Simulation summary

| Compound | Case | Functional | Remark | Equilibrium charge state for E$_F$ = E$_{VBM}$ of 4H-SiC [e] | Stable charge state at the CBM of 4H-SiC [e] |
|---|---|---|---|---|---|
| interstitial H near the interface between nitrided SiO$_2$ and the (11-20) face of 4H-SiC | within amorphous SiO$_2$, 2.1 Å off interface 1, attached to 1 N in charge state q = +1, to 1 Si in charge state q = -1 | HSE06 | one site in one model; shallow levels aren't counted; its depth differs with its charge | 1 | -1 |